First-principles data

hydroxylated monoclinic ZrO2(-111), with 4.5 bridging OH per nm², C atom (bonded to 3 H and O) of intact adsorbed Hf(MeCp)2Me(OMe), coverage 0.75 per nm² by PBEsol ΔSCF on r²SCAN+rVV10 geometries (remark: not checked against measurements) → core-level C 1s binding-energy shift (relative to C bonded to 3 H and O in gaseous Hf(MeCp)2Me(OMe)) -1.06 eV
bare MgO(100) surface, C atom (bonded to 2 H, N and C; one of 4 alike) of intact adsorbed SiH2(NEt2)2, coverage 0.57 per nm² by r²SCAN ΔSCF on r²SCAN+rVV10 geometries (remark: not checked against measurements) → core-level C 1s binding-energy shift relative to C bonded to 2 H, N and C in gaseous SiH2(NEt2)2 -1.22 eV, initial-state part of the C 1s shift (relative to C bonded to 2 H, N and C in gaseous SiH2(NEt2)2) -0.28 eV, final-state (screening) part of the C 1s shift (relative to C bonded to 2 H, N and C in gaseous SiH2(NEt2)2) -0.94 eV
bare Si0.5Ge0.5(100) slab with surface dimers buckled in a p(2 × 2) pattern, C atom (bonded to 2 H and 2 C; one of 2 alike) of intact adsorbed Ru(EtCp)2, coverage 0.82 per nm² by PBEsol ΔSCF on r²SCAN+rVV10 geometries (remark: not checked against measurements; one random arrangement of the alloy; partly dissociated, with a bond stretched by over 18%) → core-level C 1s binding-energy shift (relative to C bonded to 2 H and 2 C in gaseous Ru(EtCp)2) -0.48 eV
bare GaN(10-10), C atom (bonded to H, 2 C and Pt) of intact adsorbed Pt(MeCp)Me3, coverage 1.01 per nm² by HSE06 ΔSCF on r²SCAN+rVV10 geometries (remark: not checked against measurements; partly dissociated, with a bond stretched by over 18%; at best metastable, as a reacted form is lower) → core-level C 1s binding-energy shift (relative to C bonded to H, 2 C and Pt in gaseous Pt(MeCp)Me3, 1.43, 1.43 and 2.33 Å from its heavy neighbours) -0.92 eV
bare Pd(111), C atom (in C5H5; bonded to H and 2 C, and to Pd of the surface; one of 5 alike) of reacted MgCp2 (split into C5H5Mg (on Pd) and C5H5 (on Pd)), coverage 0.95 per nm² by RPBE ΔSCF on r²SCAN+rVV10 geometries (remark: not checked against measurements; other products may be lower) → core-level C 1s binding-energy shift (relative to C bonded to H, 2 C and Mg in gaseous MgCp2, after adding the adsorbate-free surface's work function) -0.72 eV
hydroxylated m-HfO2(-111) with terminal and bridging OH coverages of 2.3 and 2.3 nm⁻², C atom (in C12H30N4W; bonded to 3 H and N; C-N 1.47 Å; one of 3 alike) of reacted W(NtBu)2(NMe2)2 (turned into C12H31N4OW (with OH from the slab, on Hf and O)), coverage 0.57 per nm² by r²SCAN ΔSCF on r²SCAN+rVV10 geometries (remark: not checked against measurements; other products may be lower) → C 1s XPS binding-energy shift relative to the C with 3 H neighbours and one N neighbour in gas-phase W(NtBu)2(NMe2)2 -0.71 eV, initial-state part of the C 1s shift (relative to C bonded to 3 H and N in gaseous W(NtBu)2(NMe2)2) 0.43 eV, final-state (screening) part of the C 1s shift (relative to C bonded to 3 H and N in gaseous W(NtBu)2(NMe2)2) -1.14 eV
non-crystalline Al2O3 carrying 7.2 fluorine atoms per nm² of surface, C atom (bonded to 3 H and Pt; one of 3 alike) of intact adsorbed Pt(MeCp)Me3, coverage 0.90 per nm² by HSE06 ΔSCF on r²SCAN+rVV10 geometries (remark: not checked against measurements; one small patch, and a learned potential made the glass; the surface is metastable, as it has a lower form) → core-level C 1s binding-energy shift (relative to C bonded to 3 H and Pt in gaseous Pt(MeCp)Me3) 0.76 eV
Ru(0001), with a full layer of H in fcc hollows, C atom (in C12H33HfN4, which has no bond to the surface; bonded to 3 H and N; C-N 1.46 Å) of reacted Hf(NEtMe)4 (turned into C12H33HfN4 (with H from the slab, with no bond to the surface)), coverage 0.63 per nm² by r²SCAN ΔSCF on r²SCAN+rVV10 geometries (remark: not checked against measurements; other products may be lower; the hole is probably overscreened in this small cell) → core-level C 1s binding-energy shift (relative to C bonded to 3 H and N in gaseous Hf(NEtMe)4, a mean over 4 such atoms, after adding the adsorbate-free surface's work function) 0.08 eV, final-state (screening) part of the C 1s shift (relative to C bonded to 3 H and N in gaseous Hf(NEtMe)4, a mean over 4 such atoms, after adding the adsorbate-free surface's work function) -1.26 eV
wurtzite AlN (space group P6_3mc), carbon incorporated on the nitrogen sublattice complexed with gallium incorporated on the aluminum sublattice, charge -1, atom: C with 3 Al at 1.89 Å and 1 Ga at 1.92 Å, part of the defect by HSE06 ΔSCF on r²SCAN geometries (remark: such values missed their lab check) → C 1s core-level binding energy shift relative to substitutional C on the N site in charge state -1 0.29 eV
Mo(110), with half a layer of O in threefold hollows (2×1), C atom (bonded to H, C and N; one of 2 alike) of intact adsorbed imidazole, coverage 0.89 per nm² by PBEsol ΔSCF on r²SCAN+rVV10 geometries (remark: not checked against measurements; at best metastable, as a reacted form is lower) → core-level C 1s binding-energy shift (relative to C bonded to H, C and N in gaseous imidazole, a mean over 2 such atoms, after adding the adsorbate-free surface's work function) -0.42 eV
clean (100) surface of germanium with p(2×2) ordering of buckled dimers, C atom (bonded to 2 H and 2 C; one of 2 alike) of intact adsorbed Ru(EtCp)2, coverage 0.78 per nm² by HSE06 ΔSCF on r²SCAN+rVV10 geometries (remark: not checked against measurements; partly dissociated, with a bond stretched by over 18%) → core-level C 1s binding-energy shift (relative to C bonded to 2 H and 2 C in gaseous Ru(EtCp)2) -0.34 eV
uncovered (111) face of copper, C atom (bonded to 3 H and N; one of 6 alike) of intact adsorbed As(NMe2)3, coverage 1.14 per nm² by PBEsol ΔSCF on r²SCAN+rVV10 geometries (remark: not checked against measurements; the hole is probably overscreened in this small cell) → core-level C 1s binding-energy shift (relative to C bonded to 3 H and N in gaseous As(NMe2)3, after adding the adsorbate-free surface's work function) -0.35 eV
hydroxylated anatase TiO2(001), with 4.7 terminal OH per nm², C atom (in C4H11O3Ti; bonded to 2 H, O and C; one of 2 alike) of the adsorbed product of the step O-Ti(OEt)3* + H2O → O-Ti(OH)(OEt)2* + EtOH (earlier: Ti(OEt)4 monomer binds at O-H and loses OEt as EtOH), coverage 0.78 per nm² by PBEsol ΔSCF on r²SCAN+rVV10 geometries (remark: not checked against measurements; the real surface's full reconstruction is left out; the product may have lower forms) → core-level C 1s binding-energy shift (relative to C bonded to 2 H, O and C in gaseous Ti(OEt)4) -0.30 eV
NH2-terminated α-cristobalite SiO2(101) (4.9 NH2/nm²), C atom (in C4H10AlO; bonded to H, O and 2 C) of the adsorbed product of the step N-H* + AlMe2(OiPr) → N-AlMe(OiPr)* + CH4, coverage 0.61 per nm² by PBEsol ΔSCF on r²SCAN+rVV10 geometries (remark: not checked against measurements; one of several forms of this termination; the surface is metastable, as it has a lower form; the product may have lower forms) → ΔBE(C 1s) vs. C bonded to H, O and 2 C in AlMe2(OiPr)(g) -1.51 eV
nitrided SiO2 on the polar faces of 4H-SiC, C atom (bonded to 4 Si at 1.87 to 1.90 Å; 2.4 Å from the defect's centre; 3.3 Å into the 4H-SiC from the interface at the C face (000-1) of 4H-SiC) at interstitial H (charge 0; spin moment 1 μB; 2.1 Å into the 4H-SiC from the interface at the C face (000-1) of 4H-SiC) in a stack by PBEsol ΔSCF on HSE06 geometries (remark: atoms' shifts narrowly missed their lab check; one small model of the interface; the mean of any spin-split line) → C 1s chemical shift relative to the same atom in the absence of the defect -0.21 eV
Si(100)-2×1 surface saturated with H–Si–Si–OH dimers, all oriented the same way within a row, C atom (in a molecule with no bond to the surface; bonded to 3 H and Si; one of 3 alike) of intact adsorbed SiMe3(OEt), coverage 0.85 per nm² by HSE06 ΔSCF on r²SCAN+rVV10 geometries (remark: not checked against measurements; the surface is metastable, as it has a lower form) → core-level C 1s binding-energy shift (relative to C bonded to 3 H and Si in gaseous SiMe3(OEt)) -0.24 eV
uncovered (110) face of tungsten, C atom (bonded to 3 H and C; one of 2 alike) of intact adsorbed iPrOH, coverage 0.88 per nm² by r²SCAN ΔSCF on r²SCAN+rVV10 geometries (remark: not checked against measurements; the hole is probably overscreened in this small cell) → core-level C 1s binding-energy shift (relative to C bonded to 3 H and C in gaseous iPrOH, a mean over 2 such atoms, after adding the adsorbate-free surface's work function) -0.35 eV, final-state (screening) part of the C 1s shift (relative to C bonded to 3 H and C in gaseous iPrOH, a mean over 2 such atoms, after adding the adsorbate-free surface's work function) -1.86 eV
hydroxylated rutile SnO2(110), 4.7 OH_t and 4.7 OH_b per nm², C atom (in C2H6GaO; bonded to 2 H, C and Ga) of the adsorbed product of the step O-GaEt2* + H2O → O-GaEt(OH)* + C2H6 (earlier: GaEt3 binds at O-H and loses Et as C2H6), coverage 0.78 per nm² by PBEsol ΔSCF on r²SCAN+rVV10 geometries (remark: not checked against measurements; the product may have lower forms) → C 1s binding energy shift referenced to C bonded to 2 H, C and Ga in gaseous triethylgallium -0.26 eV
Al2O3/4H-SiC(0001) stack, C atom (bonded to 4 Si at 1.86 to 1.91 Å; 2.2 Å from the defect's centre; 3.9 Å into the 4H-SiC from the interface at the Si face (0001) of 4H-SiC) at interstitial H (charge -1; 5.2 Å into the 4H-SiC from the interface at the Si face (0001) of 4H-SiC) in a stack by r²SCAN ΔSCF on HSE06 geometries (remark: atoms' shifts narrowly missed their lab check; one small model of the interface) → C 1s chemical shift relative to the same atom in the absence of the defect -0.64 eV
uncovered (111) face of platinum, C atom (in C4H10AlO; bonded to H, O and 2 C) of the adsorbed product of the step AlMe2(OiPr) → AlMe(OiPr)* + Me*, coverage 0.94 per nm² by r²SCAN ΔSCF on r²SCAN+rVV10 geometries (remark: not checked against measurements; the program warned about the relaxation's electronic state; the product may have lower forms) → core-level C 1s binding-energy shift (relative to C bonded to H, O and 2 C in gaseous AlMe2(OiPr), after adding the adsorbate-free surface's work function) -0.68 eV, initial-state part of the C 1s shift (relative to C bonded to H, O and 2 C in gaseous AlMe2(OiPr), after adding the adsorbate-free surface's work function) 1.46 eV, final-state (screening) part of the C 1s shift (relative to C bonded to H, O and 2 C in gaseous AlMe2(OiPr), after adding the adsorbate-free surface's work function) -2.14 eV
bare Pnma-NiSi(010) (shortest cell edge along b), C atom (bonded to 3 H and N; one of 2 alike) of intact adsorbed SiH3(NMe2), coverage 0.89 per nm² by RPBE ΔSCF on r²SCAN+rVV10 geometries (remark: not checked against measurements; the thin slab distorts; the surface is metastable, as it has a lower form) → core-level C 1s binding-energy shift (relative to C bonded to 3 H and N in gaseous SiH3(NMe2), after adding the adsorbate-free surface's work function) -0.97 eV
Ir(111), with a quarter layer of O in fcc hollows (2×2), C atom (bonded to 3 H and C; one of 2 alike) of intact adsorbed acetylacetone (enol), coverage 0.98 per nm² by r²SCAN ΔSCF on r²SCAN+rVV10 geometries (remark: not checked against measurements; a bond of the surface opens) → core-level C 1s binding-energy shift (relative to C bonded to 3 H and C in gaseous Hacac, a mean over 2 such atoms, after adding the adsorbate-free surface's work function) -1.22 eV, initial-state part of the C 1s shift (relative to C bonded to 3 H and C in gaseous Hacac, a mean over 2 such atoms, after adding the adsorbate-free surface's work function) 0.58 eV, final-state (screening) part of the C 1s shift (relative to C bonded to 3 H and C in gaseous Hacac, a mean over 2 such atoms, after adding the adsorbate-free surface's work function) -1.80 eV
bare β-Si3N4 (10-10) surface, C atom (in C3H9Si; bonded to 3 H and Si; C-Si 1.86 Å; one of 2 alike) of reacted SiMe3Cl (split into C3H9Si (on N) and Cl (on Si)), coverage 0.76 per nm² by HSE06 ΔSCF on r²SCAN+rVV10 geometries (remark: not checked against measurements; other products may be lower) → C 1s core-level shift with respect to C bound to 3 H and Si in gaseous trimethylchlorosilane -1.23 eV
bare GaAs(110) surface, C atom (bonded to 3 H and C; one of 3 alike) of intact adsorbed GaEt3, coverage 0.74 per nm² by HSE06 ΔSCF on r²SCAN+rVV10 geometries (remark: not checked against measurements; at best metastable, as a reacted form is lower) → C 1s XPS chemical shift vs. C bonded to 3 H and one C in gaseous TEGa -1.24 eV
4H-SiC, oxygen incorporated on the carbon sublattice complexed with titanium incorporated on the silicon sublattice, 4H polytype, charge 0, on the C site with 4 Si at 1.88 to 1.90 Å and the Si site with 4 C at 1.88 to 1.89 Å, atom: C with 3 Si at 1.86 to 1.88 Å and 1 Ti at 2.00 Å, 2.0 Å from the defect by HSE06 ΔSCF on r²SCAN geometries (remark: such values missed their lab check; the ground state's spin is unsure) → carbon 1s core-electron binding energy minus its value at the same site in the defect-free lattice -0.48 eV, ΔE_B(C 1s) relative to the perfect-crystal C site average -0.51 eV
uncovered (111) face of aluminum, C atom (bonded to 3 H and C; one of 2 alike) of intact adsorbed iPrOH, coverage 0.91 per nm² by r²SCAN ΔSCF on r²SCAN+rVV10 geometries (remark: not checked against measurements; the hole is probably overscreened in this small cell; a charge-transfer final state, so the main line may lie higher) → core-level C 1s binding-energy shift (relative to C bonded to 3 H and C in gaseous iPrOH, a mean over 2 such atoms, after adding the adsorbate-free surface's work function) -0.31 eV, final-state (screening) part of the C 1s shift (relative to C bonded to 3 H and C in gaseous iPrOH, a mean over 2 such atoms, after adding the adsorbate-free surface's work function) -1.63 eV
bare RuAl(110) surface, C atom (bonded to H and 2 C, and to Ru of the surface; one of 4 alike) of intact adsorbed aniline, coverage 1.00 per nm² by PBEsol ΔSCF on r²SCAN+rVV10 geometries (remark: not checked against measurements) → core-level C 1s binding-energy shift (relative to C bonded to H and 2 C in gaseous aniline, a mean over 4 such atoms, after adding the adsorbate-free surface's work function) -0.83 eV
hydroxylated (010) surface of β-Ga2O3 with OH densities of 5.8 nm⁻² (terminal) and 5.8 nm⁻² (bridging), C atom (in C4H12N2Sn; bonded to 3 H and N; one of 4 alike) of the adsorbed product of the step O-H* + O-Sn(NMe2)3* → (O)2Sn(NMe2)2* + HNMe2 (earlier: Sn(NMe2)4 binds at O-H and loses NMe2 as HNMe2), coverage 0.73 per nm² by PBEsol ΔSCF on r²SCAN+rVV10 geometries (remark: not checked against measurements; the product may have lower forms) → C 1s binding energy shift with respect to C bound to 3 H and one N in gas-phase TDMASn -1.06 eV
ZnO(0001) (wurtzite, hydroxylated, 5.6 bridging OH/nm²), C atom (in C2H5OZn; bonded to 2 H, O and C) of the adsorbed product of the step O-ZnEt* + N2O → O-Zn(OEt)* + N2 (earlier: ZnEt2 binds at O-H and loses Et as C2H6), coverage 0.92 per nm² by HSE06 ΔSCF on r²SCAN+rVV10 geometries (remark: not checked against measurements; the slab has an unscreened polarization field; the product may have lower forms) → C 1s CLS referenced to C bonded to 3 H and C in the free ZnEt2 molecule -1.06 eV
Y2O3(111) (bixbyite, clean surface), C atom (in C5H7O2; bonded to O and 2 C; one of 2 alike) of reacted acetylacetone (enol) (split into C5H7O2 (on Y) and H (on O)), coverage 0.52 per nm² by PBEsol ΔSCF on r²SCAN+rVV10 geometries (remark: not checked against measurements; other products may be lower; less sure, as electrons probably drifted into a level that the hole pulls down) → C 1s CLS relative to the C bonded to O and 2 C in gas-phase acetylacetone (Hacac), with C–O bond 1.25 Å and C–C bonds 1.43 to 1.50 Å -0.94 eV
bare Rh(111), C atom (bonded to 3 H and C; one of 2 alike) of intact adsorbed HNEt2, coverage 1.01 per nm² by r²SCAN ΔSCF on r²SCAN+rVV10 geometries (remark: not checked against measurements) → core-level C 1s binding-energy shift (relative to C bonded to 3 H and C in gaseous HNEt2, after adding the adsorbate-free surface's work function) -0.73 eV, initial-state part of the C 1s shift (relative to C bonded to 3 H and C in gaseous HNEt2, after adding the adsorbate-free surface's work function) 1.57 eV, final-state (screening) part of the C 1s shift (relative to C bonded to 3 H and C in gaseous HNEt2, after adding the adsorbate-free surface's work function) -2.30 eV
In2O3(111) (bixbyite, clean surface), C atom (bonded to 3 H and C; C-C 1.52 Å) of intact adsorbed iPrOH, coverage 0.56 per nm² by HSE06 ΔSCF on r²SCAN+rVV10 geometries (remark: not checked against measurements) → core-level C 1s binding-energy shift (relative to C bonded to 3 H and C in gaseous iPrOH, 1.52 Å from its heavy neighbour) -0.56 eV